First-principles data

ωB97M-V//ωB97X-D3(BJ) run on gaseous PdBr2, name: palladium dibromide finished: multiplicity of the most stable spin state = 1
ωB97M-V//ωB97X-D3(BJ) run on gaseous MoO(Me-amd)⁻, anion of: (N,N'-dimethylacetamidinato)oxomolybdenum (remark: a ground state's spin is unsure) finished: multiplicity of the most stable spin state = 3
ωB97M-V//ωB97X-D3(BJ) run on gaseous AlMe(iBu)⁻, anion of: isobutyl(methyl)aluminium finished: multiplicity of the most stable spin state = 1
ωB97M-V//ωB97X-D3(BJ) run on gaseous SnHF, name: fluorohydridotin finished: multiplicity of the most stable spin state = 1
ωB97M-V//ωB97X-D3(BJ) run on gaseous Ge(O)Me⁻, anion of: methyloxogermanium finished: multiplicity of the most stable spin state = 1
ωB97M-V//ωB97X-D3(BJ) run on gaseous Ga(vinyl), name: vinylgallium finished: multiplicity of the most stable spin state = 1
ωB97M-V//ωB97X-D3(BJ) run on gaseous Nb(SH)4⁺, cation of: tetrakis(sulfanyl)niobium finished: multiplicity of the most stable spin state = 1
ωB97M-V//ωB97X-D3(BJ) run on gaseous IrH2Cl2⁺, cation of: dichlorodihydridoiridium finished: multiplicity of the most stable spin state = 3
ωB97M-V//ωB97X-D3(BJ) run on gaseous Ru(CH3C(CH2)CHC(CH2)CH2)(dmpd), dmpd: 2,4-dimethylpentadienyl finished: lowest-energy spin multiplicity = 2
ωB97M-V//ωB97X-D3(BJ) run on gaseous NiH(EtCp) finished: lowest-energy spin multiplicity = 3
ωB97M-V//ωB97X-D3(BJ) run on gaseous Rh(OH)3⁻, anion of: trihydroxorhodium finished: multiplicity of the most stable spin state = 2
ωB97M-V//ωB97X-D3(BJ) run on gaseous CrMe2⁺, rearranged, cation of: dimethylchromium finished: multiplicity of the most stable spin state = 6